First-principles data

crystal & space group & system & method & remark & result \\
\hline
Cu5Pt & #123 & - & HSE06 & - & average volume per atom 12.6 Å^3/atom \\
Ru6GeSi2 & P-62m & - & rVV10 & - & average volume per atom 14.2 Å^3/atom \\
Ga2PdYZn & #119 & - & MACE-MPA-0 (machine-learned potential) & - & Voigt–Reuss–Hill shear modulus 27.41 GPa; E_VRH 73.33 GPa; C11 90.89 GPa; C12 55.88 GPa; C13 71.37 GPa; C33 118.1 GPa \\
ordered Mg0.5Zn0.5Te & #26 & - & r²SCAN+D3(BJ)-ATM & without LO-TO splitting & highest phonon wavenumber at q = 0 (without LO–TO splitting) 266 1/cm \\
F6HgLiRb & #149 & - & vdW-DF-C09 & - & D(E) averaged from about 0.2 eV below to about 0.2 eV above E_F 1.116 states/eV per atom; Voigt–Reuss–Hill shear modulus 7.35 GPa; E_VRH 20.32 GPa; C11 40.14 GPa; C12 28.73 GPa; C13 22.65 GPa \\
h-Al2Ti & - & -3% biaxial strain parallel to (100), zero out-of-plane strain & r²SCAN & - & mean NN distance 2.673 Å; minimum first-shell coordination distance d_min of Al 2.667 Å; longest Al–neighbour distance in the first coordination sphere 2.808 Å \\
Ir5CuAl4 & P4/mmm & - & PBEsol & - & formation energy from the elements -0.72 eV atom⁻¹ \\
AgCuSSiTe3Zn & #1 & +1.6% biaxial strain parallel to (001), zero out-of-plane strain & r²SCAN & - & strain energy 4.736 meV/atom; mean in-plane stress σ_∥ (positive = tensile) 1.775 GPa \\